DFT results

(100)-oriented Au3Ag5 surface (I-4m2, tetragonal), film 10.2 angstroms in thickness | HISS (remark: doubtful: it includes the strain energy of another functional's geometry) | surface energy γ 0.9 J/m^2
(11-20)-oriented Co2BiO6 surface (P-31m, trigonal), film 4.9 angstroms in thickness | r2SCAN meta-GGA | surface energy γ 1.2 J/m^2
(0001)-oriented Au4Zn surface (R-3m, rhombohedral), film 11.4 angstroms in thickness | r2SCAN meta-GGA | surface energy γ 0.8 J/m^2
Fe2Ir (C2/m), (001) surface, 5.8 Å film | r2SCAN meta-GGA | surface energy γ 2.6 J/m^2
(110)-oriented CuSnBiTe3 surface (P21/m, monoclinic), film 7.7 angstroms in thickness | BEEF-vdW (remark: doubtful: it includes the strain energy of another functional's geometry) | surface energy γ 0.2 J/m^2
(010)-oriented Sn2Ge3Se4Te surface (Cm, monoclinic), film 8.2 angstroms in thickness | r2SCAN meta-GGA | surface energy γ 0.2 J/m^2
CsCaSbBr6 (P312), (11-20) surface, 11.0 Å film | HISS (remark: doubtful: it includes the strain energy of another functional's geometry) | surface energy γ 0.2 J/m^2
(010)-oriented RuCo2Ni2Al5 surface (Amm2, orthorhombic), film 6.0 angstroms in thickness | DFT (PBEsol) | surface energy γ 2.2 J/m^2
(010)-oriented HfTaNiSi2 surface (C2/m, monoclinic), film 3.8 angstroms in thickness | SOGGA (remark: doubtful: it includes the strain energy of another functional's geometry) | surface energy γ 2.7 J/m^2
(010)-oriented AgCu5 surface (Cmmm, orthorhombic), film 21.9 angstroms in thickness | SevenNet-l3i5 (machine-learned potential) | surface energy γ 1.6 J/m^2
(110)-oriented strontium metavanadate surface (C2/m, monoclinic), film 13.4 angstroms in thickness | DFT-LDA | surface energy γ 0.7 J/m^2
(100)-oriented BaSrPtO3 surface (C2/m, monoclinic), film 6.5 angstroms in thickness | HSE06 hybrid DFT | surface energy γ 0.6 J/m^2